Within RPBE, Ti at the interface of a Σ13 (431)[-111] symmetric tilt bicrystal of fcc Cu (1.02 at/nm² of solute) (remark: the same calculation in r2SCAN missed its lab check) is found to have an E_seg at the most stable site (reference: most stable site in bulk Cu, negative = bound) of -0.49 eV.